DFT results

DFT (PBEsol) predicts that TaNbO5 (Pm, #6) has a cell parameter a of 3.838 Å, a lattice parameter b of 3.853 Å, a cell length c of 6.772 Å, a density of 6.103 g/cc, a mean NN distance of 1.922 Å and an interaxial angle β in the conventional cell of 106.0 deg.